Computed values

formula, symmetry, case, theory, remark, result
CH2OH adsorbed on Rh(111) precovered with 3.0 PF3 per nm², -, 1.01 nm² cell, optB88-vdW//rev-vdW-DF2, the same calculation in rev-vdW-DF2 missed its lab check on clean surfaces, "formation energy relative to CH4(g), H2O(g) and H2(g) 0.73 eV; adsorption energy difference from the bare surface (positive if weaker) -0.15 eV"
non-crystalline SiO2 with 1 mol of OH per 6 mol of Si (simulation cell Si36O75H6), -, "reaction Si-O + HBr → Si-Br + H-O of one molecule with one Si-O bond, transition structure for scission of a representative 1.61 Å bond in a 170° Si–O–Si bridge, target Si bound to 4 O, departing O to 2 Si", r²SCAN+rVV10, the glass is a bond-switching model; the attacked bond doesn't fully break; a higher saddle may lie on the way, atoms-in-molecules (AIM) charge on the Si undergoing attack 3.22 e; leaving O Bader charge -1.54 e; AIM charge on the bromine atom from the reactant molecule -0.68 e; QTAIM charge of the transferred H atom 0.69 e
Pd6 cluster adsorbed on the bare (100) surface of distorted cubic TaN, -, "adsorption only, no surface reaction", RPBE, "the same calculation in r2SCAN+rVV10 missed its lab check; rests on an intact structure that is metastable against reacting with the surface; a soft, vacancy-free slab, unlike the real crystal", energy of the heaped or upright form relative to the flat-lying form 0.62 eV
hexagonal La2O3, P-3m1, "Zr on La's site next to interstitial O, in its lowest form at each charge", HSE06, not checked against measurements, charge-state transition level (2+/+) referenced to the VBM 0.53 eV; pressure coefficient of the (+2/+1) transition level relative to the valence band maximum -20 meV/GPa; ∂(E_CBM − ε(+2/+1))/∂P 25 meV/GPa
amorphous Ga-Zn oxide (Ga:Zn = 5:1), -, "O atom (bonded to 3 Ga at 1.87 to 1.89 Å), defect-free, quenched sample 7", r2SCAN, such values missed their lab check; a learned potential made the glass, oxygen-17 quadrupolar coupling C_Q 5.86 MHz; asymmetry parameter η of the electric field gradient tensor 0.18
third transition state in the aqueous cleavage of the Ge-O bond of Ge(OH)F2-OSiH3 (a cluster model of SiGe's oxide) by water, -, "3 further explicit waters, in pure water, associative path; at this point: 2 H transfers", ωB97M-V/SMD//B3LYP-D4, -, Wiberg bond index (WBI) for the Ge-O bond to the departing group 0.56; partial charge on the central Ge from IAO population analysis 1.76 e; IAO partial charge of the leaving oxygen atom -0.96 e
hydrogen interstitial close to the amorphous ZrO2/amorphous Al2O3 interface, -, "4.2 Å deep in the amorphous ZrO2 measured from interface #2, number of bonds: 1 to O for charge +1 e, 2 to Zr for charge -2 e", TASK, "one site in one model; the H stays a proton, with its electrons on the stack's own atoms; the same calculation in HSE06 missed its lab check", defect effective U parameter centered on charge state 0 -2.03 eV; defect effective U parameter centered on charge state -1 2.28 eV
reaction SiH3N(CH3)2* → N(CH3)2* + SiH3* on Ni-terminated δ-Ni2Si(100) (axes b < a < c) precovered with 22.9 Ni per nm², -, in-plane cell area 1.05 nm², RPBE//rev-vdW-DF2, a pose with a barely broken bond is lower; an adsorbed state may be short-lived; it may split as it lands, transition-state energy relative to the adsorbed reactant 1.25 eV
aqueous Si-O scission with HF2⁻ as the etching species (Si(OH)3-OSiH3 cluster for SiO2), -, "explicit solvation by 6 further H2O, 1 mol dm⁻³ etchant, by an associative mechanism", r²SCAN-D4/SMD//B3LYP-D4, this method missed its lab check, Gibbs energy of activation at 25 °C taken as the largest increase from the reactants or any preceding minimum 45.8 kJ/mol; lg(k/s⁻¹) per bond from Eyring theory at 25 °C and c(etchant) = 1 mol/L 4.8
monoclinic HfO2, #14, "pair made of a lutetium-on-hafnium substitution and a lutetium-on-hafnium substitution (Lu_Hf–Lu_Hf), spin-polarized, total moment 1 μB at charge state -1 and 0 μB at charge state -2, not the lowest-energy structure but a metastable one at charge state -2", HISS, one charge is never the lowest (negative U); the pair isn't bound at some charges; the host also self-traps holes; such values missed their lab check, "vertical luminescence energy for valence-band hole capture, initial defect charge -2 0.18 eV; vertical excitation energy from the VBM to the defect level, initial charge state -1 2.93 eV"
PtAl2, #225, "palladium-on-platinum substitution (Pd_Pt), chemical-potential range limited by precipitation of the pure elements or by vacancies forming spontaneously, without other compounds as competing phases", optB86b-vdW on r²SCAN geometries, not checked against measurements, dissolution energy of Pd from bulk Pd (Pt-rich) 0.83 eV; dissolution energy of Pd from bulk Pd (Al-rich) -1.83 eV
a Ga vacancy near the interface of Si3N4 on the polar faces of Al0.25Ga0.75N, -, "3.2 Å into the Al0.25Ga0.75N from interface 1, the metal face, (0001), of Al0.25Ga0.75N against Si3N4, at a site bonded to 4 N", HSE06, one site in one model; this method missed its lab check, "vertical trap level above EV of Al0.25Ga0.75N, charge state -1 → -2 2.58 eV; reorganization energy in the final charge state, q = -1 → -2 0.66 eV; vertical trap level above EV of Al0.25Ga0.75N, charge state -2 → -1 1.34 eV; reorganization energy in the final charge state, q = -2 → -1 0.58 eV; 1D configuration coordinate offset ΔQ, charge states -1/-2 1.8 amu^½ Å"
monoclinic ZrO2, -, "pair made of a lanthanum-on-zirconium substitution and a carbon-on-oxygen substitution (La_Zr–C_O), charge 0, spin 1/2, on the O site with 4 Zr at a mean 2.21 Å, about C1 symmetry, nucleus: O with 4 Zr at 2.20 to 2.24 Å, 2.72 Å from the atom with the most spin", r²SCAN on HSE06 geometries, -, ¹⁷O CQ 0.67 MHz; net spin within the atom's Voronoi cell 0.013 electrons
fluorinated (110) surface of rutile SnO2 bearing 9.3 F atoms per nm², -, "reaction Sn(acnac)3* + F* → Sn vacancy + SnF(acnac)3(g) (acnac = 4-iminopent-2-en-2-olate) at a top Sn atom (originally bonded to 5 O and 1 F), surface area of 1.29 nm² per cell", RPBE//r²SCAN+rVV10, not checked against measurements; a state may be metastable; crowded by its periodic images; sensitive to the slab's thickness, etch product desorption energy -0.24 eV
ordered Hf0.5Zr0.5O2, #7, "pair made of a titanium-on-hafnium substitution and a fluorine-on-oxygen substitution (Ti_Hf–F_O), polar orthorhombic phase, Hf and Zr in alternate (001) planes, charge -1, spin 1, on the O site with 2 Hf and 1 Zr at a mean 2.11 Å, about C1 symmetry, nucleus: Zr with 7 O at 2.05 to 2.26 Å, 3.89 Å from the atom with the most spin", DD-PBE0 on HSE06 geometries, -, net spin within the atom's Voronoi cell 0.006 electrons
2H-AlN, -, "rhenium-on-aluminum substitution (Re_Al), spin-polarized, total moment 0 μB at charge state 0 and 1 μB at charge state -1, not the lowest-energy structure but a metastable one at charge state -1", HSE06 + one-dimensional multiphonon theory, "from an extrapolated curve; such values missed their lab check badly, and real capture can be far faster", "σn(T = 300 K) for direct multiphonon capture of an electron at a defect of charge 0 9.5e-16 cm²; σn(T = 150 K) for direct multiphonon capture of an electron at a defect of charge 0 1.2e-15 cm²; σn(T = 450 K) for direct multiphonon capture of an electron at a defect of charge 0 8.6e-16 cm²; Cn (300 K, direct multiphonon capture, defect charge q = 0 before capture) 2e-08 cm³/s; Eσ for electron capture near 300 K, initial charge state q = 0 -0.01 eV"